First-principles data

- α-cristobalite SiO<sub>2</sub>(101) with a single-silanol surface concentration of 4.9 × 10¹⁴ cm⁻², reaction O-Si(NCO)3* + NH3 → O-Si(NCO)2(NH2)* + HNCO (co-reactant's ligand exchange; following O-H* + Si(NCO)4 → O-Si(NCO)3* + HNCO; the grafted Si is bonded to one O of the surface), simulation cell of area 1.63 nm²: transition-state theory on rev-vdW-DF2//r²SCAN+rVV10 (remark: r2SCAN+rVV10 missed its lab check on barriers; other bonds change too; the reference surface relaxed to a lower form) log10 of the barrier-crossing rate in s⁻¹ per vacant site from the gas phase at 100 °C and 1 Torr -3.3, log10 of the barrier-crossing rate in s⁻¹ per vacant site from the gas phase at 200 °C and 1 Torr -2.2, log10 of the barrier-crossing rate in s⁻¹ per vacant site from the gas phase at 300 °C and 1 Torr -1.5, log10 of the barrier-crossing rate in s⁻¹ per vacant site from the gas phase at 400 °C and 1 Torr -1.0, log10 surface reaction rate constant (s⁻¹, from the adsorbed state, 100 °C) 0.1, log10 surface reaction rate constant (s⁻¹, from the adsorbed state, 200 °C) 2.9